C20H20Br4O8 (space group P-1, #2) was studied in r2SCAN+rVV10, where its formation energy equals -0.31 eV/atom. Within r2SCAN+rVV10, C17H16N2 (space group I41, #80) is found to have a formation energy of 0.00 eV/atom. Within DFT (r2SCAN), Rb2CaZn2O4 (space group C2/m) is found to have a formation energy of -1.86 eV/atom. Within DFT (r2SCAN), VIr4Ga3 (space group I4/mmm, #139) is found to have a formation energy of -0.48 eV/atom. La2Pt3SnGe4 (space group P-4m2) was studied in DFT (r2SCAN), where its formation energy equals -0.88 eV/atom. Within r2SCAN+rVV10, LaAgTeSe (space group R-3m, #166) is found to have a formation energy of -1.36 eV/atom. Within r2SCAN+U+rVV10, Cs2GaTiBr6 (space group Immm, #71) is found to have a formation energy of -1.55 eV/atom. Within DFT (r2SCAN), Zn7Ga4Al (space group P-3m1, #164) is found to have a formation energy of 0.07 eV/atom. Within DFT (r2SCAN), LaMgCuGa2 (space group I-4m2, #119) is found to have a formation energy of -0.46 eV/atom. BaPdAg2In4 (space group R-3m, #166) was studied in DFT (r2SCAN), where its formation energy equals -0.36 eV/atom. Within r2SCAN+rVV10, Ca3TeS2 (space group Immm) is found to have a formation energy of -2.23 eV/atom. Within DFT (r2SCAN), FeCo4Al (space group C2/m) is found to have a formation energy of -0.20 eV/atom. HfIr6Al5 (space group Immm, #71) was studied in DFT (r2SCAN), where its formation energy equals -1.01 eV/atom. Within r2SCAN+U, Cu4VCl6F (space group Cm, #8) is found to have a formation energy of -0.96 eV/atom. Cs2HgSiTe4 (space group I-42m) was studied in r2SCAN+rVV10, where its formation energy equals -0.68 eV/atom. CaInGa (space group P-6m2, #187) was studied in DFT (r2SCAN), where its formation energy equals -0.58 eV/atom. RbLi2SnF8 (space group P-1, #2) was studied in DFT (r2SCAN), where its formation energy equals -2.72 eV/atom. Zr2Co3Pt (space group R-3m, #166) was studied in DFT (r2SCAN), where its formation energy equals -0.46 eV/atom. Zr2CoIr3Si4 (space group P-4m2) was studied in DFT (r2SCAN), where its formation energy equals -0.91 eV/atom. Ca2Au6Ge (space group P-3m1, #164) was studied in DFT (r2SCAN), where its formation energy equals -0.54 eV/atom. Within DFT (r2SCAN), Ti2TaZn2 (space group I4/mmm) is found to have a formation energy of -0.10 eV/atom. Within DFT (r2SCAN), CoPt6Ga (space group P4/mmm, #123) is found to have a formation energy of -0.28 eV/atom. Within DFT (r2SCAN), LaCoZr2N4 (space group Cmcm, #63) is found to have a formation energy of -1.50 eV/atom. Sr2In2Ga (space group C2/m, #12) was studied in DFT (r2SCAN), where its formation energy equals -0.56 eV/atom. Within DFT (r2SCAN), La2Ir4GaSb3 (space group P-4m2, #115) is found to have a formation energy of -0.78 eV/atom. Within r2SCAN+rVV10, CsPrCdSe3 (space group Cmcm, #63) is found to have a formation energy of -1.60 eV/atom. Ba3Ag2Au (space group Cmmm, #65) was studied in DFT (r2SCAN), where its formation energy equals -0.41 eV/atom. Within DFT (r2SCAN), V5Mn4Rh (space group P4/mmm) is found to have a formation energy of -0.24 eV/atom. Ca2InGa (space group P4/mmm) was studied in DFT (r2SCAN), where its formation energy equals -0.51 eV/atom. Within r2SCAN+U, NiIrO4 (space group Cmmm, #65) is found to have a formation energy of -1.00 eV/atom. Cs2TlIF2 (space group P4/mmm, #123) was studied in r2SCAN+rVV10, where its formation energy equals -2.16 eV/atom. Within r2SCAN+U, CaNbWO6 (space group Pc, #7) is found to have a formation energy of -2.78 eV/atom.